First-principles data

crystal; symmetry; system; functional; result
cubic zinc telluride; -; Cl–N defect pair (ClTe–NTe); DFT (r2SCAN); binding energy of the complex ((Cl_{Te}–N_{Te}) (q = 0) formed from Cl_{Te} (q = +1) + N_{Te} (q = -1), positive if bound) 0.54 eV
AgMg2AlSe4; I-42m; Mg antisite on the Ag site (MgAg); hybrid DFT (HSE06); "(+/0) donor level above the valence band 2.86 eV; (+/0) donor level below the conduction band 0.05 eV"